Task: estimate the HSE06+D3(BJ) result for a sheet of WMo2S5Te [Cm] (1 layer) (remark: doubtful).
Answer: m_h* (harmonic average over directions) 0.506 m0

Task: estimate the PBEsol+DMFT result for fluorite-type cobalt disilicide.
Answer: largest persistent d-electron local moment in the paramagnet 0.060 Bohr magnetons and max. instantaneous d moment 1.274 Bohr magnetons

Q: What does BEEF-vdW give for a neutral In vacancy in orthorhombic CuInHfSe₄ [Imma] (28-atom supercell, referenced to the pure elements)?
A: The defect formation energy is 2.50 eV.

Task: estimate the r2SCAN meta-GGA result for a Cr substitutional on Si in cubic dinickel orthosilicate [Fd3̄m] (1 out of 4).
Answer: total spin moment per cell 18 Bohr magnetons